DFT results

We ran GGA-PBEsol on Mg/TiN(111) (Ti-terminated, clean), single adatom (unreacted with the surface) (remark: the same calculation in r2SCAN+rVV10 missed its lab check; the program warned about an electronic state; the slab's magnetism may be an artefact) and found that its atomic binding energy to the surface, referenced to the atom in vacuum (positive if bound) is 2.13 eV.

When a single Cu adatom on Si(100)-(2×1), with one Cl on each dimer atom (unreacted with the surface) is calculated with HSE06+D3(BJ)//r²SCAN+rVV10 (remark: the same calculation in r2SCAN+rVV10 missed its lab check; an atom lies within the surface), the atomic binding energy to the surface, referenced to the atom in vacuum (positive if bound) is 1.80 eV.

We ran r²SCAN+rVV10 on a single Al adatom on α-cristobalite SiO2(101) with 4.9 F per nm² (unreacted with the surface) (remark: this method missed its lab check) and found that its atomic binding energy to the surface, referenced to the atom in vacuum (positive if bound) is 0.24 eV.

When a single Pd adatom on Ru(0001), with a quarter layer of O in hcp hollows (2×2) (unreacted with the surface) is calculated with RPBE (remark: the same calculation in r2SCAN+rVV10 missed its lab check), the atomic binding energy to the surface, referenced to the atom in vacuum (positive if bound) is 2.63 eV.

We ran GGA-PBEsol on one Co adatom on pristine θ-TaN(0001) with Ta termination (unreacted with the surface) (remark: the same calculation in r2SCAN+rVV10 missed its lab check) and found that its atomic binding energy to the surface, referenced to the atom in vacuum (positive if bound) is 5.67 eV.

When a single Ru adatom on β-Si3N4(0001) with 6.0 Si-H and 6.0 NH per nm² (including any reaction with the surface) is calculated with HSE06+D3(BJ)//r²SCAN+rVV10 (remark: the same calculation in r2SCAN+rVV10 missed its lab check; it reacts with the surface, and a lower structure may well be missing), the atomic binding energy to the surface, referenced to the atom in vacuum (positive if bound) is 2.44 eV.

We ran GGA-PBEsol on a single Cu adatom on 1L-WS$_{2}$ (unreacted with the surface) (remark: the same calculation in r2SCAN+rVV10 missed its lab check) and found that its atomic binding energy to the surface, referenced to the atom in vacuum (positive if bound) is 1.52 eV.